1. MoW2 (Fmmm): DFT-PBEsol average volume per atom 15.6 Å³ per atom
2. W2Mo2S5Se3 (Pm), +1.2% uniaxial strain along [100]: PBE+D3(BJ) calculated bandgap energy 0.77 eV
3. AlVO4 (P6_3mc, No. 186): DFT-r2SCAN calculated bandgap energy 3.65 eV
4. CaCd2P2 (P-3m1, No. 164), (0001) plane strained biaxially by +2%: PBE+D3 m_e* 0.16 m0